DFT results

An O atom (bonded to 2 In and 1 Ga; 3.62 Å from the defect) at an O vacancy (charge 0; the missing O was bonded to 2 In and 1 Ga; nearest metals In at 1.7 Å, In at 2.1 Å, Ga at 2.4 Å, Ga at 3.1 Å and Ga at 3.4 Å) in a-InGaZnO4 (cooling rate 270 K/ps) was studied in r2SCAN meta-GGA (remark: such values missed their lab check; a learned potential made the glass; the structure isn't a minimum in HSE06), where its ¹⁷O quadrupolar coupling constant C_Q equals 5.51 MHz and its EFG asymmetry parameter η equals 0.12.